Formula & Symmetry & Theory & Isotropic shear modulus μ (Hill approximation) [GPa] & Hill Young's modulus EH [GPa] & νH & Vickers hardness HV from an empirical formula [GPa] & Aggregate compressional wave velocity VP [km/s] & Polycrystalline shear wave velocity [km/s] \\
\hline
orthorhombic Al4NP2As & Pmm2 & PET-MAD-S 1.6 (machine-learned potential) & 58.61 & 145.4 & 0.241 & 8.851 & 7.575 & 4.426 \\